DFT results

vacant O site near the interface of SiO2 on both polar faces of Al0.25Ga0.75N, 3.6 Å into the a-SiO2 layer from interface 1 with the (0001) metal face of Al0.25Ga0.75N, bonded to 2 Si | HSE06 (remark: one site in one model; this method missed its lab check; includes rebonding) | trap energy ET − Ev in Al0.25Ga0.75N band-edge reference, vertical transition 0 → +1: -0.12 eV | reorganization energy in the final charge state, q = 0 → +1: 3.14 eV | ΔQ between the relaxed geometries of charge states +1 and 0: 19.9 amu^½ Å